First-principles data

When trigonal CdRh3Zr2 [P-3m1] is calculated with DFT (r2SCAN), the spectral position of the reflectivity minimum is 430 nm and the reflectivity at the dip is 44 %.
When tetragonal ZnCo2Hf [P4/mmm] is calculated with DFT (r2SCAN), the ω_p is 1.54 eV, the Fermi velocity v_F (rms) is 4.14 ×10⁵ m/s, the ρλ is 91.3 ×10⁻¹⁶ Ω m², the lowest free-carrier plasma energy is 1.43 eV, the maximum plasma energy ħω_p is 1.60 eV and the product of bulk resistivity and mean free path (ρ_0λ) along the optimal axis is 89.1 ×10⁻¹⁶ Ω m².
We ran r²SCAN+rVV10 on monoclinic C5H10ClN3 [P2_1/c] and found that its energy separation between the two highest valence bands is 0.00 eV.
We ran r²SCAN+rVV10 on tetragonal Ba4P2Se [I4_1/amd] and found that its average partial charge on barium by Bader partitioning is 1.31 e, its average partial charge on phosphorus by Bader partitioning is -1.86 e and its average partial charge on selenium by Bader partitioning is -1.49 e.
We ran DFT (r2SCAN) on orthorhombic Cu5CsSe3 [Pmma] and found that its CBM effective mass is 0.41 m0.
When orthorhombic Al2Zn [Pnma] is calculated with DFT (r2SCAN), the intensity reflection coefficient at 450 nm is 87 %, the intensity reflection coefficient at 550 nm is 85 %, the intensity reflection coefficient at 633 nm is 79 % and the intensity reflection coefficient at 650 nm is 77 %.
When pyrochlore Mn2Y2O7 is calculated with r²SCAN+U, the bulk modulus B_0 is 205 GPa.
When orthorhombic SnVSb [Fmmm] is calculated with DFT (r2SCAN), the normalized volume derivative of the magnetic moment, (V/M)(dM/dV) is 2.25 and the bulk modulus B is 77.3 GPa.